low-density a-InGaZnO4 (ρ = 5.53 g/cm³), O atom (bonded to 2 Ga and 1 Zn; 2.91 Å from the defect) (the lower in coupling of 2 such) at an O vacancy holding one H (charge -1; as H on metal; the missing O was bonded to 1 Ga and 2 Zn; nearest metals Ga at 1.6 Å, Zn at 2.4 Å, Zn at 2.8 Å, Zn at 3.3 Å and Ga at 3.3 Å); LAK on r²SCAN geometries (remark: such values missed their lab check; a learned potential made the glass; metals trap two of the electrons, and in HSE06 such forms are almost never as stable as charge +1); ¹⁷O C_Q 4.69 MHz
gaseous Pt(MeCp)Me, name: methyl(methylcyclopentadienyl)platinum; B2GP-PLYP-D3(BJ)//ωB97X-D3(BJ) (remark: not checked against measurements; lacks the spin-orbit correction); vertical detachment energy (VDE) of the structurally rearranged anion 2.42 eV